Computed values

1. CeYTh2Se4 in P2/m: r2SCAN+rVV10 distance between the nearest yttrium and selenium atoms 2.87 angstrom, distance between the nearest cerium and selenium atoms 2.94 angstrom, distance between the nearest thorium and selenium atoms 2.96 angstrom
2. Zn5Co19O32 in R3m: r2SCAN+U distance between the nearest cobalt and oxygen atoms 1.91 angstrom, distance between the nearest zinc and oxygen atoms 1.94 angstrom
3. Zr4SnC2Te in P-6m2: r²SCAN distance between the nearest zirconium and carbon atoms 2.34 angstrom, distance between the nearest zirconium and tellurium atoms 2.95 angstrom, distance between the nearest zirconium and tin atoms 3.12 angstrom
4. Sr2PdGa10 in I4/mmm: r²SCAN minimum Ga–Ga interatomic distance 2.50 angstrom, distance between the nearest palladium and gallium atoms 2.58 angstrom, distance between the nearest strontium and gallium atoms 3.33 angstrom
5. MgNbRh2 in I4/mmm: r²SCAN distance between the nearest magnesium and rhodium atoms 2.72 angstrom, distance between the nearest niobium and rhodium atoms 2.72 angstrom
6. KNa4BiO5 in C2/m: r²SCAN distance between the nearest bismuth and oxygen atoms 2.10 angstrom, distance between the nearest sodium and oxygen atoms 2.29 angstrom, distance between the nearest potassium and oxygen atoms 2.57 angstrom
7. CaSc2Pd2 in P4/mbm: r²SCAN distance between the nearest scandium and palladium atoms 2.82 angstrom, distance between the nearest calcium and palladium atoms 3.04 angstrom
8. TaNb2W in P2/m: r²SCAN minimum Nb–Nb interatomic distance 2.78 angstrom, distance between the nearest tantalum and tungsten atoms 2.79 angstrom